the CH3CH2OH* → CH3CHOH* + H* step on the (111) facet of Ir precovered with 1.9 hfac per nm² (1.61 nm² cell, hfac: hexafluoroacetylacetonate) was studied in harmonic transition-state theory on rev-vdW-DF2 (remark: this method missed its lab check on clean surfaces' barriers; the barrier may be too high, as the path starts above the reactants' lowest state; any barrier to entering the layer is left out), where its log10 of the reaction probability per collision from the gas (300 °C, if the layer doesn't block it) equals -2.9.
the reaction Al(CH3)3* → Al(CH3)2* + CH3* on Rh(111) precovered with 1.9 acac per nm² (1.57 nm² cell, acac: acetylacetonate) was studied in harmonic transition-state theory on RPBE//rev-vdW-DF2 (remark: may be too fast, as any rise to the separated fragments isn't counted), where its log10 of the reaction probability per collision from the gas (300 °C, if the layer doesn't block it) equals -6.5.